{"compound": "Cu2O(100) with 5.6 bridging OH per 100 Å² (model for the native oxide on copper)", "system": "MoCl5 adsorbed on a full inhibitor layer of ethanol (bound by EtOH + OH* → C2H5O* + H2O; 5.6 per nm²), 1.43 nm² of surface per supercell", "method": "r2SCAN+rVV10", "remark": "the adsorbed precursor is ionized, so this holds only at about one per cell", "shortest distance from the molecule's Mo to an inhibitor's H [Å]": 2.84, "height of the precursor's Mo above the undisturbed layer's top heavy atom [Å]": 3.1, "net Bader charge of the adsorbed molecule [e]": -0.61}
{"compound": "the aqueous cleavage of the Sn-O bond of Sn(OH)3-OSn(OH)3 (a cluster model of SnO2) by HF", "system": "4 further explicit waters, etchant at 1 mol/L, a path on which the metal first binds the new group", "method": "PBE0-D3(BJ)/SMD//B3LYP-D4", "remark": "this method missed its lab check; the change with temperature is unreliable; the metal has fewer neighbors than in many solids, so may react far more easily than its film; the metal may hold too few waters; ωB97M-V's barriers on metals are below measured ones; forms with a further bridge, which can be much lower, were left out", "log10 of the Eyring rate per bond in s⁻¹ (80 °C, 1 mol/L of etchant)": 4.6}
{"compound": "gas-phase dissociative electron attachment e⁻ + c-C5HF7 → C5F7 (SMILES FC1=[C]C(F)(F)C(F)(F)C1(F)F) + H⁻", "system": "parent molecule: 1,3,3,4,4,5,5-heptafluorocyclopentene", "method": "B2GP-PLYP-D3(BJ)//ωB97X-D3(BJ)", "remark": "not checked against measurements", "thermochemical threshold energy at 0 K [eV]": 4.56}
{"compound": "2×1-reconstructed Si(001), otherwise Br-terminated", "system": "reaction Ge2H6(g) → GeH3* + GeH3* (dissociative adsorption) at the two atoms of one dimer (bare Si and bare Si), slab model with a 2.36 nm² lateral cell", "method": "transition-state theory on HSE06-D3(BJ)//r2SCAN+rVV10", "remark": "r2SCAN+rVV10 missed its lab check on barriers; a lower path may exist", "log10 of the rate of crossing the barrier in s⁻¹ (from the gas at 1 Torr, per free site, 400 °C)": 3.5, "log10 of the rate of crossing the barrier in s⁻¹ (from the gas at 1 Torr, per free site, 600 °C)": 3.0, "log10 of the rate of crossing the barrier in s⁻¹ (from the gas at 1 Torr, per free site, 800 °C)": 2.7, "log10 of the rate of crossing the barrier in s⁻¹ (from the gas at 1 Torr, per free site, 1000 °C)": 2.6, "log10 of the rate constant of crossing the barrier in s⁻¹ (from the adsorbed state, 400 °C)": 8.0, "log10 of the rate constant of crossing the barrier in s⁻¹ (from the adsorbed state, 600 °C)": 9.0}
{"compound": "an O vacancy near the interface of SiO2 on Si0.75Ge0.25(110) strained to Si", "system": "4.7 Å into the amorphous SiO2 from interface 2, at a site bonded to 2 Si, Fermi level at the VBM of Si0.75Ge0.25, against O2 molecules", "method": "r²SCAN", "remark": "one site in one model; not checked against measurements", "formation energy (charge +2) [eV]": 8.18, "formation energy (charge +1) [eV]": 8.15, "formation energy (charge 0) [eV]": 5.22}
{"compound": "hydrogen diffusion along the Σ11 (113)[1-10] symmetric tilt grain boundary in face-centered cubic rhodium", "method": "PBEsol", "remark": "the same calculation in r2SCAN missed its lab check", "activation energy including any defect formation (along [1-10]) [eV]": 0.41, "activation energy including any defect formation (along [33-2]) [eV]": 0.52, "activation energy in the easiest direction minus the bulk's [eV]": -0.08, "activation energy in the easiest direction minus the bulk's, plus the segregation energy [eV]": -0.26}
{"compound": "a-In–Ga–Zn–O with cation ratio In:Ga:Zn = 1:3:2", "system": "O atom (of those within 4 Å) whose 1s level changes most at an O vacancy (charge 0)", "method": "HSE06 ΔSCF on r2SCAN geometries", "remark": "not checked against measurements; a learned potential made the glass", "core-level O 1s binding-energy shift (relative to its element's mean in the defect-free film, mean over 18 sites) [eV]": 0.22, "core-level O 1s binding-energy shift (relative to its element's mean in the defect-free film, lowest of 18 sites) [eV]": -0.63, "core-level O 1s binding-energy shift (relative to its element's mean in the defect-free film, highest of 18 sites) [eV]": 0.94, "scatter (1σ) of the core-level O 1s binding-energy shift (over 18 sites) [eV]": 0.47, "core-level O 1s binding-energy shift (relative to its element's mean in the defect-free film, mean over the 4 sites where it's bonded to 2 Ga and 1 Zn) [eV]": 0.22, "core-level O 1s binding-energy shift (relative to its element's mean in the defect-free film, mean over the 3 sites where it's bonded to 1 Ga and 3 Zn) [eV]": -0.31}
{"compound": "surface step CH4(ads) → CH3(ads) + H(ads) on CsCl-structured RuSi(110) with mixed Ru/Si termination", "method": "harmonic transition-state theory on r2SCAN+rVV10//rev-vdW-DF2", "remark": "the same calculation in rev-vdW-DF2 missed its lab check on barriers", "log10 of the forward rate constant in s⁻¹ (200 °C)": 0.9, "log10 of the forward rate constant in s⁻¹ (300 °C)": 2.6, "log10 of the forward rate constant in s⁻¹ (400 °C)": 3.8, "log10 of the backward rate constant in s⁻¹ (300 °C, per site at unit coverages)": 8.4, "log10 of the reaction probability per collision from the gas (300 °C)": -8.7}
{"compound": "a-In–Ga–Zn–O with cation ratio In:Ga:Zn = 4:2:3", "system": "metal atom (of those within 4 Å) whose 1s level changes most at interstitial H (charge +1)", "method": "r2SCAN ΔSCF", "remark": "not checked against measurements; a learned potential made the glass; without the cell's charged background, about 0.2 eV higher per unit of positive charge; some sites include a lasting rearrangement of the glass", "core-level Zn 2p binding-energy shift (relative to its element's mean in the defect-free film, mean over 11 sites where that is Zn) [eV]": 0.30, "core-level Zn 2p binding-energy shift (relative to its element's mean in the defect-free film, lowest of 11 sites where that is Zn) [eV]": -0.01, "core-level Zn 2p binding-energy shift (relative to its element's mean in the defect-free film, highest of 11 sites where that is Zn) [eV]": 0.71}
{"compound": "CuAu-ordered GaAlAs2", "space_group": "P-4m2", "system": "interstitial Ru, an ordered alloy", "method": "r²SCAN", "distance from the Ru atom to its nearest neighbour, Al (charge +2) [Å]": 2.59, "distance from the Ru atom to its nearest neighbour, Ga (charge +1) [Å]": 2.56, "distance from the Ru atom to its nearest neighbour, Ga (charge 0) [Å]": 2.53, "distance from the Ru atom to its nearest neighbour, Ga (charge -2) [Å]": 2.43}
{"compound": "amorphous InGaZnO4 of low density (4.75 g/cm³)", "system": "O atom (bonded to 1 In, 1 Ga and 2 Zn at 1.83 to 2.42 Å), defect-free, quenched sample 7", "method": "r²SCAN", "remark": "such values missed their lab check; a learned potential made the glass", "quadrupole coupling C_Q of ¹⁷O [MHz]": -3.24, "field-gradient asymmetry η": 0.38}
{"compound": "monoclinic zirconia", "system": "Vac(O) center, S = 1/2 center of charge +1 and roughly C1 symmetry, on the O site coordinated by 3 Zr at 2.09 Å on average", "method": "PBEsol on HSE06 geometries", "net spin on all the O atoms [electrons]": 0.33, "net spin on all the Zr atoms [electrons]": 0.67}
{"compound": "a-In–Ga–Zn–O with cation ratio In:Ga:Zn = 2:1:2", "system": "In atom (bonded to 5 O; to 6 O without the defect; 3.62 Å from the defect) at an O vacancy holding one H (charge -1; as H on metal; the missing O was bonded to 2 In and 2 Zn; nearest metals In at 2.2 Å, In at 2.2 Å, Zn at 2.5 Å, Zn at 2.9 Å and Zn at 3.0 Å)", "method": "HSE06 on r2SCAN geometries", "remark": "such values missed their lab check, which had only other elements; a learned potential made the glass; it may ionize in a larger cell; metals trap two of the electrons, and in HSE06 such forms are almost never as stable as charge +1; includes a lasting rearrangement of the glass; the sign means little, as η is near 1", "quadrupole coupling C_Q of ¹¹⁵In [MHz]": 324}
{"compound": "4H-silicon carbide", "space_group": "No. 186", "system": "In(C) center, lattice site of multiplicity 2 and Wyckoff letter b, bonded to 4 Si, bond lengths averaging 1.88 Å", "method": "DD-RSH-CAM", "remark": "this method missed its lab check on levels", "zero phonon line (hole capture at charge -1) [eV]": 2.22, "relaxation energy (hole capture at charge -1) [eV]": 0.32, "mean phonon energy (hole capture at charge -1) [meV]": 82, "lower bound on the Huang Rhys factor (hole capture at charge -1)": 3.8, "classical barrier to nonradiative capture (hole capture at charge -1) [eV]": 2.87, "emission peak if radiative (hole capture at charge -1) [eV]": 1.90}
{"compound": "a-SiO2 with OH coverage of 4.1 nm⁻²", "system": "O atom (in ClHHfO; bonded to H and Hf) of the adsorbed product of the step (O)2HfCl2* + H2O → (O)2HfCl(OH)* + HCl (earlier: HfCl4 binds at O-H and loses Cl as HCl, then the grafted group loses Cl as HCl to another O-H), coverage 0.69 × 10¹⁴ cm⁻²", "method": "r2SCAN+rVV10", "remark": "one small patch, and a learned potential made the glass; the surface is metastable, as it has a lower form; the product may have lower forms", "bond length O-H [Å]": 0.96, "bond length O-Hf [Å]": 1.90, "height above the adsorbate-free surface's top heavy atom [Å]": 2.3}
{"compound": "lanthanum replacing zirconium paired with a vacancy of oxygen at the 180-degree domain wall on (010) in polar orthorhombic (Pca21) ZrO2", "system": "Pbca-type DW (tetragonal-mode reversal, no polar-layer shift), charge state +1, complex at (0, 0, 0) and (-0.25, -0.25, 0.25) of the nonpolar parent, 3-coordinate O site, 54 Å² of DW per complex, DW migration with O crossing the cation plane", "method": "r2SCAN+rVV10", "remark": "not checked against measurements", "barrier for the same area of wall without the defect [eV]": 0.656}
{"compound": "SiH3Cl on the (111) surface of molybdenum", "method": "detailed balance with unit sticking on r2SCAN+rVV10//rev-vdW-DF2", "remark": "the same calculation in rev-vdW-DF2 missed its lab check on binding energies; some starts fell apart, so it may be short-lived", "log10 of the desorption rate constant in s⁻¹ (200 °C)": -7.0, "log10 of the desorption rate constant in s⁻¹ (300 °C)": -3.0, "log10 of the desorption rate constant in s⁻¹ (400 °C)": -0.2}
{"compound": "(-111)-oriented monoclinic HfO2 after surface hydroxylation (2.3 × 10¹⁴ terminal and 2.3 × 10¹⁴ bridging OH groups/cm²)", "system": "C atom (bonded to 2 H, C and Zn) of intact adsorbed ZnEt2, coverage 0.76 × 10¹⁴ cm⁻²", "method": "HSE06 ΔSCF on r2SCAN+rVV10 geometries", "remark": "its lab check passed, but had no case like this", "core-level C 1s binding energy (from the vacuum level of the adsorbate-free surface, calibrated to one measured line) [eV]": 288.37}
{"compound": "slab model of the monoclinic Hf0.5Zr0.5O2 (011) surface (P21/c, free-standing, 8 cation layers)", "system": "lateral cell dimensions optimized, areas counted as cut, Hf and Zr on alternating atomic planes, nothing adsorbed", "method": "r2SCAN+rVV10", "remark": "not checked against measurements; the k-mesh can miss a band edge", "ionisation energy (mean of both faces) [eV]": 6.42, "electron affinity (mean of both faces) [eV]": 2.13, "calculated band gap (counting any surface states) [eV]": 4.28}
{"compound": "hexagonal AlN (aluminum nitride)", "space_group": "No. 186", "system": "hexagonal wurtzite, hydrostatic pressure held at 4 GPa", "method": "PBEsol", "lattice constant a [Å]": 3.096, "lattice constant c [Å]": 4.948}
{"compound": "gaseous Ir(Me-amd)(C2H4)2", "system": "name: (N,N'-dimethylacetamidinato)bis(ethylene)iridium", "method": "ωB97X-D3(BJ)", "N-Ir-N angle [degrees]": 63}
{"compound": "WSi2", "space_group": "I4/mmm", "system": "Cl on Si's site", "method": "RPBE", "remark": "not checked against measurements", "formation energy relative to that of Cl's most stable site (extreme W-rich limit, where a native defect costs no energy) [eV]": 0.00, "formation energy relative to that of Cl's most stable site (extreme Si-rich limit, where a native defect costs no energy) [eV]": 1.98, "formation energy relative to that of Cl's most stable site (chemical potentials midway between their two extremes) [eV]": 0.00}
{"compound": "clean TiSi2(001) with the C54 structure", "system": "trimethoxy(propyl)silane adsorbed, 1.57 nm² slab cell, gas phase at 10 Pa", "method": "transition-state theory on r2SCAN+rVV10", "remark": "not checked against measurements; a lower, reacted state exists; includes a rearrangement of the surface; the slab has a lower form", "log10 of the equilibrium fractional coverage by the intact molecule, ignoring reactions (250 °C)": 0.0}
{"compound": "a-In–Ga–Zn–O with cation ratio In:Ga:Zn = 2:1:1", "system": "Zn atom (bonded to 4 O; 3.96 Å from the defect) at interstitial H (charge +1; as a hydroxyl; nearest metals Zn at 2.3 Å, Ga at 2.4 Å, Zn at 2.9 Å, Zn at 3.0 Å and In at 3.0 Å)", "method": "HSE06 on r2SCAN geometries", "remark": "such values missed their lab check; a learned potential made the glass; the structure isn't a minimum in HSE06", "quadrupole coupling C_Q of ⁶⁷Zn [MHz]": 17.6}